The etch step (*O)2SiF2 + H2O(g) → (*O)SiF2(OH) + *OH (H2O breaking the Si-O back bond; once the site has reacted with 1 HF) on (101̄0) α-quartz SiO₂ bearing 7.6 vicinal OH groups per nm² (1.31 nm² surface cell) was studied in transition-state theory on rev-vdW-DF2//r2SCAN+rVV10 (remark: r2SCAN+rVV10 missed its lab check on barriers; a higher saddle may lie on the way), where its log10(r/s⁻¹) for barrier crossing per vacant site from the gas at 1 Torr and 25 °C equals -7.0, its log10(r/s⁻¹) for barrier crossing per vacant site from the gas at 1 Torr and 250 °C equals -3.4, its log10(r/s⁻¹) for barrier crossing per vacant site from the gas at 1 Torr and 600 °C equals -1.4, its log base 10 of the per-second reaction rate constant of the adsorbed species at 25 °C equals -6.9, its log base 10 of the per-second reaction rate constant of the adsorbed species at 250 °C equals 1.1 and its log base 10 of the per-second reaction rate constant of the adsorbed species at 600 °C equals 5.3.
The etch step (*N)SiCl3 + HCl(g) → *NH + SiCl4(g) (HCl breaking the last Si-N back bond; once the site has reacted with 2 HCl) on β-Si3N4(0001) with 6.0 Cl and 6.0 NH per nm² (1.50 nm² cell) was studied in transition-state theory on HSE06-D3(BJ)//r2SCAN+rVV10 (remark: r2SCAN+rVV10 missed its lab check on barriers; includes the strain of a crowded layer), where its log10(r/s⁻¹) for barrier crossing per vacant site from the gas at 1 Torr and 25 °C equals -17.7, its log10(r/s⁻¹) for barrier crossing per vacant site from the gas at 1 Torr and 250 °C equals -9.1, its log10(r/s⁻¹) for barrier crossing per vacant site from the gas at 1 Torr and 600 °C equals -4.5, its log base 10 of the per-second reaction rate constant of the adsorbed species at 25 °C equals -11.7 and its log base 10 of the per-second reaction rate constant of the adsorbed species at 250 °C equals -2.1.
The etch step F2(g) → F (on a further Ge and a further Ge) + F (on the site's neighbour Ge), with the surface's Ge-Ge parted (the first reaction of F2 near the Ge-Ge back bond of (*Ge)2(*GeF)GeF) on fluorine-passivated Ge(100)-2×1 surface with one fluorine atom on each dimer atom (1.28 nm² surface cell) was studied in transition-state theory on RPBE//r2SCAN+rVV10 (remark: r2SCAN+rVV10 missed its lab check on barriers; another bond may react more easily), where its log10(r/s⁻¹) for barrier crossing per vacant site from the gas at 1 Torr and 25 °C equals -1.6, its log10(r/s⁻¹) for barrier crossing per vacant site from the gas at 1 Torr and 250 °C equals 0.5 and its log10(r/s⁻¹) for barrier crossing per vacant site from the gas at 1 Torr and 600 °C equals 1.7.
Within transition-state theory on HSE06-D3(BJ)//r2SCAN+rVV10 with a ωB97M-V cluster correction, the reaction Si-H* + SiH3Me → Si-SiH2Me* + H2 (ligand exchange on a hydrogen-ended surface) on hydrogen-passivated Si(100)-2×1 surface with one H bonded to each dimer Si atom (1.18 nm² supercell) (remark: not checked against measurements; a lower path may exist) is found to have a log10(r/s⁻¹) per free site from the gas at 1 Torr and 100 °C of -30.5, a log10(r/s⁻¹) per free site from the gas at 1 Torr and 200 °C of -23.5, a log10(r/s⁻¹) per free site from the gas at 1 Torr and 300 °C of -19.0, a log10(r/s⁻¹) per free site from the gas at 1 Torr and 400 °C of -15.8, a base-10 log of the elementary-step rate constant, in s⁻¹, from the adsorbed initial state at 100 °C of -24.5 and a base-10 log of the elementary-step rate constant, in s⁻¹, from the adsorbed initial state at 200 °C of -16.9.